First-principles data

Q: What does DFT (LDA) give for rhombohedral Y2NO [R-3m] (on the lattice of Sc2NO)?
A: The DOS within ~0.2 eV of E_F is 0.180 states/eV per atom and the average band velocity magnitude at E_F is 10.19 10⁵ m/s.